Calculations on Ga₂PbO₄ (Ama2, orthorhombic) with DFT-LDA (remark: doubtful) yield a hole mass (harmonic mean over directions) of 2.331 m_e. Calculations on VTaTiC₃ (I4mm, tetragonal) with DFT-LDA yield a calculated band gap of 0.0 eV.